Computed values

When the O atom (of those within 4 Å) whose 1s level changes most at an O vacancy (charge 0) in amorphous In-Ga-Zn oxide (In:Ga:Zn = 4:2:3) is calculated with LAK with a full core hole on r2SCAN geometries (remark: such values missed their lab check; a learned potential made the glass; some sites may ionize in a larger cell; some sites include a lasting rearrangement of the glass), the 1σ dispersion of the change in X-ray absorption centroid position at the oxygen K edge over 23 sites is 0.17 eV, the average defect-induced shift in the spectral centroid of the O K edge, same atom with and without the defect, for the 3 absorbing sites bonded to 2 In, 1 Ga and 1 Zn is -0.09 eV, the average shift in the center of gravity of the O K-edge absorption relative to the same atom without the defect (4 sites with 3 In and 1 Zn nearest neighbors) is -0.06 eV and the average defect-induced shift in the spectral centroid of the O K edge, same atom with and without the defect, for the 4 absorbing sites bonded to 1 In, 1 Ga and 1 Zn is 0.16 eV.